Calculated properties

- KZnAlF6 (space group Pnma): r2SCAN avg. Bader charge (K) 0.92 e, avg. Bader charge (Zn) 1.53 e, avg. Bader charge (Al) 2.64 e, avg. Bader charge (F) -0.85 e
- C4H8CdF4MoN2O4 (space group P3221): r²SCAN+rVV10 avg. Bader charge (N) -1.31 e, avg. Bader charge (H) 0.40 e, avg. Bader charge (Cd) 1.42 e, avg. Bader charge (Mo) 2.94 e, avg. Bader charge (C) 0.55 e, avg. Bader charge (O) -1.06 e
- Cs2NaZrBr6 (space group Fm-3m): r²SCAN+rVV10 avg. Bader charge (Cs) 0.87 e, avg. Bader charge (Na) 0.87 e, avg. Bader charge (Zr) 1.93 e, avg. Bader charge (Br) -0.76 e
- Cr4InGeC2 (space group P-6m2): r2SCAN avg. Bader charge (Cr) 1.07 e, avg. Bader charge (In) -0.41 e, avg. Bader charge (Ge) -0.65 e, avg. Bader charge (C) -1.61 e
- V2RhPt8 (space group C2/m): r2SCAN avg. Bader charge (V) 1.38 e, avg. Bader charge (Rh) 0.21 e, avg. Bader charge (Pt) -0.37 e
- Rb5AuBi2 (space group R-3m): r²SCAN+rVV10 avg. Bader charge (Rb) 0.70 e, avg. Bader charge (Au) -0.86 e, avg. Bader charge (Bi) -1.31 e
- NiFe3Sn2(PO4)6 (space group R3): r²SCAN+U avg. Bader charge (Ni) 1.46 e, avg. Bader charge (Fe) 1.87 e, avg. Bader charge (Sn) 2.68 e, avg. Bader charge (P) 3.89 e, avg. Bader charge (O) -1.49 e
- Sc2Co5P3 (space group Cmc21): r2SCAN avg. Bader charge (Sc) 1.55 e, avg. Bader charge (Co) -0.06 e, avg. Bader charge (P) -0.93 e
- ScH3 (space group Fm-3m): r2SCAN avg. Bader charge (Sc) 1.74 e, avg. Bader charge (H) -0.58 e
- CdBeSe2 (space group Cm): r2SCAN avg. Bader charge (Cd) 0.80 e, avg. Bader charge (Be) 1.64 e, avg. Bader charge (Se) -1.22 e
- Mg2RuSi2 (space group C2/m): r2SCAN avg. Bader charge (Mg) 1.59 e, avg. Bader charge (Ru) -1.74 e, avg. Bader charge (Si) -0.72 e
- ScMgPd2Ga2 (space group P-3m1): r2SCAN avg. Bader charge (Sc) 1.58 e, avg. Bader charge (Mg) 1.60 e, avg. Bader charge (Pd) -1.36 e, avg. Bader charge (Ga) -0.22 e
- Zr3Sn (space group Cmcm): r2SCAN avg. Bader charge (Zr) 0.54 e, avg. Bader charge (Sn) -1.63 e
- Ta(NH3)3F5 (space group P21/c): r²SCAN+rVV10 avg. Bader charge (Ta) 3.15 e, avg. Bader charge (N) -1.19 e, avg. Bader charge (H) 0.45 e, avg. Bader charge (F) -0.73 e
- BaPdAgSb2 (space group P4/nmm): r²SCAN+rVV10 avg. Bader charge (Ba) 1.30 e, avg. Bader charge (Pd) -0.53 e, avg. Bader charge (Ag) -0.31 e, avg. Bader charge (Sb) -0.23 e
- K2SmBiSe4 (space group P2/m): r²SCAN+rVV10 avg. Bader charge (K) 0.80 e, avg. Bader charge (Sm) 1.88 e, avg. Bader charge (Bi) 1.21 e, avg. Bader charge (Se) -1.17 e
- B2 ScRh (space group Pm-3m): r2SCAN avg. Bader charge (Sc) 1.57 e, avg. Bader charge (Rh) -1.57 e
- K2NaCuCl5 (space group Cmc21): r²SCAN+U+rVV10 avg. Bader charge (K) 0.85 e, avg. Bader charge (Na) 0.88 e, avg. Bader charge (Cu) 1.02 e, avg. Bader charge (Cl) -0.72 e
- Ba6Au5Ge (space group Cmmm): r2SCAN avg. Bader charge (Ba) 1.24 e, avg. Bader charge (Au) -1.17 e, avg. Bader charge (Ge) -1.56 e
- Ca2ZnGa3 (space group Cm): r2SCAN avg. Bader charge (Ca) 1.34 e, avg. Bader charge (Zn) -0.50 e, avg. Bader charge (Ga) -0.73 e
- C9H14Br5Cu2N (space group P-1): r²SCAN+rVV10 avg. Bader charge (N) -1.04 e, avg. Bader charge (H) 0.08 e, avg. Bader charge (Cu) 0.81 e, avg. Bader charge (C) 0.08 e, avg. Bader charge (Br) -0.49 e
- MoGa3 (space group C2/m): r2SCAN avg. Bader charge (Mo) 0.09 e, avg. Bader charge (Ga) -0.03 e
- Sc3Zr4TaN8 (space group R-3m): r2SCAN avg. Bader charge (Sc) 1.79 e, avg. Bader charge (Zr) 2.01 e, avg. Bader charge (Ta) 2.11 e, avg. Bader charge (N) -1.94 e
- YCu5Ga2 (space group Immm): r2SCAN avg. Bader charge (Y) 1.73 e, avg. Bader charge (Cu) -0.28 e, avg. Bader charge (Ga) -0.17 e
- Al2Te3 (dialuminum tritelluride) (space group Cc): r²SCAN+rVV10 avg. Bader charge (Al) 1.98 e, avg. Bader charge (Te) -1.32 e
- Na5TbW4O16 (space group I41/a): r2SCAN avg. Bader charge (Na) 0.90 e, avg. Bader charge (Tb) 2.30 e, avg. Bader charge (W) 2.96 e, avg. Bader charge (O) -1.17 e
- C15H16AlN3O (space group P-1): r²SCAN+rVV10 avg. Bader charge (N) -0.62 e, avg. Bader charge (H) 0.03 e, avg. Bader charge (Al) 2.46 e, avg. Bader charge (C) 0.03 e, avg. Bader charge (O) -1.44 e
- Zr2AgZn16 (space group R3m): r2SCAN avg. Bader charge (Zr) 1.46 e, avg. Bader charge (Ag) -0.48 e, avg. Bader charge (Zn) -0.15 e
- C13H15NO5 (space group P-1): r²SCAN+rVV10 avg. Bader charge (C) 0.38 e, avg. Bader charge (H) 0.05 e, avg. Bader charge (O) -1.01 e, avg. Bader charge (N) -0.68 e
- ScGaS2 (space group P63/mmc): r2SCAN avg. Bader charge (Sc) 1.85 e, avg. Bader charge (Ga) 0.66 e, avg. Bader charge (S) -1.26 e
- Sc6Rh2Ga (space group Immm): r2SCAN avg. Bader charge (Sc) 1.21 e, avg. Bader charge (Rh) -2.48 e, avg. Bader charge (Ga) -2.31 e
- La2MgH8 (space group Immm): r2SCAN avg. Bader charge (La) 1.82 e, avg. Bader charge (Mg) 1.70 e, avg. Bader charge (H) -0.67 e